DFT results

orthorhombic Re3B in Cmcm, at 15 GPa; DFT (LDA); N(E) within ~0.2 eV of EF: 0.540 states/eV per atom
hexagonal Sc2AlP3 in P-6m2; PW91; N(E) within ~0.2 eV of EF: 0.183 states/eV per atom
hexagonal manganese sulfide in P6_3/mmc, -2.4% uniaxial strain along [11-20], other dimensions held; DFT-PBE (remark: doubtful); N(E) within ~0.2 eV of EF: 0.117 states/eV per atom
Ta2WMo2 in I4mm, -0.75% biaxial strain in the (001) plane; DFT-PBE; N(E) within ~0.2 eV of EF: 0.496 states/eV per atom; strain energy Es: 2.715 meV/atom; average in-plane stress (σxx + σyy)/2 (tensile > 0): -3.490 GPa
orthorhombic Ta2WGe6 in C222, -4.5% uniaxial strain along [100]; DFT-PBE; N(E) within ~0.2 eV of EF: 0.322 states/eV per atom; strain energy Es: 28.79 meV/atom; stress along the uniaxial loading direction (positive for tension): -13.05 GPa
cubic TiAg in Pm-3m; vdW-DF-cx; N(E) within ~0.2 eV of EF: 0.985 states/eV per atom; Fermi-surface average of vF: 2.872 10⁵ m/s; spin polarisation in the vicinity of the Fermi level: -0.41 %; highest spin magnetic moment among all atomic sites: 0.716 Bohr magnetons
orthorhombic ordered Hf0.75Ti0.25C in Pmmm; DFT-PBEsol; N(E) within ~0.2 eV of EF: 0.145 states/eV per atom
vanadium diselenide, sheet, +0.5% uniaxial strain along a shortest lattice vector; DFT-PBE (remark: not the ground state; doubtful); N(E) within ~0.2 eV of EF: 0.480 states/eV per atom; spin polarisation in the vicinity of the Fermi level: -13.89 %; highest spin magnetic moment among all atomic sites: 0.758 Bohr magnetons
monoclinic W2MoGe2Si4 in C2/m; DFT (LDA); N(E) within ~0.2 eV of EF: 0.122 states/eV per atom
Nb2WCN2 in I4mm; DFT-r2SCAN; N(E) within ~0.2 eV of EF: 0.391 states/eV per atom
Cd2SSe in P4/mmm, at 6 GPa; DFT (LDA); N(E) within ~0.2 eV of EF: 0.154 states/eV per atom; Fermi-surface average of vF: 4.146 10⁵ m/s
trigonal MoSi3C4 in P3m1, +3% shear strain between [11-20] and [1-100]; GFN1-xTB (tight binding); N(E) within ~0.2 eV of EF: 0.413 states/eV per atom; strain energy Es: 2.803 meV/atom; σ_shear: 2.631 GPa